According to DFT-PBEsol, the (001) surface of InI (Cmcm) (4.7 Å film) has an ionization potential (IP) of 5.12 eV.